With DFT (r2SCAN), we obtain for a neutral Nb vacancy in PdNb2S6 (C2/m) (27-atom cell) a density of states N(E) averaged over approximately EF ± 0.4 eV of 0.221 states/eV per atom.
Calculations on the C_B defect in monoclinic Y₂Ru₂BSi₂ (C2/m) (1 in every 4 substituted) with hybrid DFT (HSE06) yield a density of states N(E) averaged over approximately EF ± 0.4 eV of 0.295 states/eV per atom.